Calculated properties

[r²SCAN+rVV10] Ge(001)-(2×1), bare except at the reaction site, reaction AsH2* → AsH* + H* (decomposition of an adsorbed fragment; the group's H moves to a surface Ge atom that is three or more bonds from its site, and its As atom bonds to a surface Ge atom that is two bonds from its site) at the two atoms of one dimer (Ge-AsH2 and Ge-H), 2.56 nm² cell (remark: other bonds change too; the saddle covers only part of the step): d(H–Ge) at the TS (bond formed) = 1.75 Å, d(As–Ge) at the TS (bond formed) = 3.61 Å, TS bond length of the As–H bond that is cleaved = 2.16 Å, lower limit of the transition-state imaginary frequency = 865 cm^-1